DFT results

According to r²SCAN+rVV10//rev-vdW-DF2, CH3 adsorbed on Ir(211) precovered with 1.6 (Cp) per nm² (1.82 nm² cell) (remark: the same calculation in rev-vdW-DF2 missed its lab check on clean surfaces; the clean surface's cell may differ in width) has an adsorption energy relative to that on the clean surface (positive = destabilized) of 0.13 eV.

At the rev-vdW-DF2 level, MoCl4 on N(CH3)2-covered, Si-terminated Mo3Si(110) (N(CH3)2 coverage 3.7 nm⁻²) (cell cross-section 1.35 nm^2) (remark: this method missed its lab check on clean surfaces; the layer rearranges into a higher form than its reference, and a lower one may exist; it may split as it lands; the search may have missed a lower arrangement of the layer) shows an adsorption energy relative to that on the clean surface (positive = destabilized) of 0.51 eV.

At the r²SCAN+rVV10//rev-vdW-DF2 level, SiH2Cl2 adsorbed on Si-terminated CoSi2(111) precovered with 5.4 Co per nm² (1.12 nm² cell) (remark: the same calculation in rev-vdW-DF2 missed its lab check on clean surfaces; may include the slab's own magnetism; an adsorbed state may be short-lived; it may split as it lands; it binds differently on the clean surface) shows an adsorption energy relative to that on the clean surface (positive = destabilized) of -2.11 eV.

At the r²SCAN+rVV10//rev-vdW-DF2 level, adsorbed SiH3CH3 on the silicon-terminated (111) surface of C54-phase TiSi2 already bearing 10.3 chlorine adatoms per square nanometer (cell cross-section 1.36 nm^2) (remark: the same calculation in rev-vdW-DF2 missed its lab check on clean surfaces; the surface itself rearranges; the layer rearranges into a lower form than its reference; may include a further rebuilding of the surface; it binds differently on the clean surface) shows an adsorption energy relative to that on the clean surface (positive = destabilized) of 0.20 eV.

At the rev-vdW-DF2 level, adsorbed H2O on Mo(321) (cyclopentadienyl precoverage 2.4 nm⁻²) (cell cross-section 1.67 nm^2) (remark: this method missed its lab check on clean surfaces; the layer has a lower arrangement that the search missed; the clean surface's cell may differ in width) shows an adsorption energy relative to that on the clean surface (positive = destabilized) of 0.25 eV.

According to rev-vdW-DF2, the CCHCHCC/CoAl(110) adsorption system (Al/Co-terminated, 13.2 Al/nm² preadsorbed) (cell cross-section 0.91 nm^2) (remark: this method missed its lab check on clean surfaces; the clean surface was searched harder than the layer) has an adsorption energy relative to that on the clean surface (positive = destabilized) of 0.91 eV.

According to optB88-vdW//rev-vdW-DF2, the ScI3 adsorbate on the Al3Sc(111) slab with mixed Al–Sc termination and a pre-existing adlayer of 5.2 C2H5 units per nm² (cell cross-section 1.16 nm^2) (remark: the same calculation in rev-vdW-DF2 missed its lab check on clean surfaces; it binds differently on the clean surface) has an adsorption energy relative to that on the clean surface (positive = destabilized) of 2.06 eV.

According to r²SCAN+rVV10//rev-vdW-DF2, adsorbed Si2H6 on Si-terminated NbSi2(10-12) carrying 6.5 pre-adsorbed Br per nm² (cell cross-section 1.53 nm^2) (remark: the same calculation in rev-vdW-DF2 missed its lab check on clean surfaces; the surface itself rearranges; an adsorbed state may be short-lived; it may split as it lands; it binds differently on the clean surface) has an adsorption energy relative to that on the clean surface (positive = destabilized) of 0.66 eV.

According to r²SCAN+rVV10//rev-vdW-DF2, O2 adsorbed on Rh(211) precovered with 1.7 hfac per nm² (1.78 nm² cell, hfac: hexafluoroacetylacetonate) (remark: the same calculation in rev-vdW-DF2 missed its lab check on clean surfaces; an adsorbed state may be short-lived; it may split as it lands; the layer has a lower arrangement that the search missed; the search may have missed a lower arrangement of the layer; the slab's lower magnetic state isn't used; the clean surface's cell may differ in width) has an adsorption energy relative to that on the clean surface (positive = destabilized) of 0.20 eV.

At the r²SCAN+rVV10//rev-vdW-DF2 level, Si3H8 adsorption on CoSi(100) terminated by both Co and Si, bearing 1.9 preadsorbed ethylcyclopentadienyl ligands per nm² (cell cross-section 1.56 nm^2) (remark: the same calculation in rev-vdW-DF2 missed its lab check on clean surfaces; it may split as it lands; an adsorbate has partly split; an adsorbed state may be short-lived; the slab's lower magnetic state isn't used; the clean surface's cell may differ in width) shows an adsorption energy relative to that on the clean surface (positive = destabilized) of 0.62 eV.

At the r²SCAN+rVV10//rev-vdW-DF2 level, NH2NH on Ru(10-15) with 1.2 DMBD nm⁻² preadsorbed (1.69 nm² cell, dmbd: 2,3-dimethylbutadiene) (remark: the same calculation in rev-vdW-DF2 missed its lab check on clean surfaces; the clean surface was searched harder than the layer; the clean surface's cell may differ in width) shows an adsorption energy relative to that on the clean surface (positive = destabilized) of 0.21 eV.

At the r²SCAN+rVV10//rev-vdW-DF2 level, Ni(EtCp)2 adsorbed on Al/Ni-terminated NiAl(110) precovered with 21.9 Ni per nm² (cell cross-section 1.64 nm^2) (remark: the same calculation in rev-vdW-DF2 missed its lab check on clean surfaces; may include the slab's own magnetism; the program warned about an electronic state; it binds differently on the clean surface) shows an adsorption energy relative to that on the clean surface (positive = destabilized) of -1.15 eV.

At the r²SCAN+rVV10//rev-vdW-DF2 level, HI adsorbed on (112)-oriented, Si-terminated tetragonal MoSi2 after prior adsorption of 5.6 I atoms/nm² (cell cross-section 1.24 nm^2) (remark: the same calculation in rev-vdW-DF2 missed its lab check on clean surfaces; the surface itself rearranges; an adsorbed state may be short-lived; the search may have missed a lower arrangement of the layer) shows an adsorption energy relative to that on the clean surface (positive = destabilized) of 0.08 eV.

According to r²SCAN+rVV10//rev-vdW-DF2, SiH3Cl adsorbed on Si-terminated IrSi(011) (axes b < a < c) precovered with 2.5 CH2CHCH2 per nm² (cell cross-section 1.57 nm^2) (remark: the same calculation in rev-vdW-DF2 missed its lab check on clean surfaces; an adsorbed state may be short-lived) has an adsorption energy relative to that on the clean surface (positive = destabilized) of 0.13 eV.

According to r²SCAN+rVV10//rev-vdW-DF2, HI adsorbed on Al-terminated RuAl(100) precovered with 5.6 I per nm² (1.07 nm² cell) (remark: the same calculation in rev-vdW-DF2 missed its lab check on clean surfaces; an adsorbed state may be short-lived; it binds differently on the clean surface) has an adsorption energy relative to that on the clean surface (positive = destabilized) of -0.18 eV.

At the rev-vdW-DF2 level, Al(C2H5)3 adsorbed on the Al-terminated Al3Ta(110) surface precovered with 17.2 Al atoms/nm² (cell cross-section 1.4 nm^2) (remark: this method missed its lab check on clean surfaces; an adsorbed state may be short-lived; it may split as it lands) shows an adsorption energy relative to that on the clean surface (positive = destabilized) of 0.46 eV.

At the optB88-vdW//rev-vdW-DF2 level, atomic H adsorbed on Ni/Si-terminated NiSi(111) precovered with 1.3 iPr-amd per nm² (1.54 nm² cell, iPr-amd: N,N'-diisopropylacetamidinate) (remark: the same calculation in rev-vdW-DF2 missed its lab check on clean surfaces; the clean surface's cell may differ in width) shows an adsorption energy relative to that on the clean surface (positive = destabilized) of 0.03 eV.

At the rev-vdW-DF2 level, SiH3SiHSiH3 adsorbed on Ru/Si-terminated CsCl-type RuSi(110) precovered with 6.2 CO per nm² (cell cross-section 0.97 nm^2) (remark: this method missed its lab check on clean surfaces; an adsorbed state may be short-lived; a bond is so stretched that an adsorbate may be little more than its pieces) shows an adsorption energy relative to that on the clean surface (positive = destabilized) of 2.16 eV.

According to r²SCAN+rVV10//rev-vdW-DF2, Al(CH3)3 adsorbed on Al-terminated θ-CuAl2(001) precovered with 3.8 (Cp) per nm² (cell cross-section 1.83 nm^2) (remark: the same calculation in rev-vdW-DF2 missed its lab check on clean surfaces; the surface itself rearranges; the search may have missed a lower arrangement of the layer; the clean surface's cell may differ in width; it binds differently on the clean surface) has an adsorption energy relative to that on the clean surface (positive = destabilized) of 0.20 eV.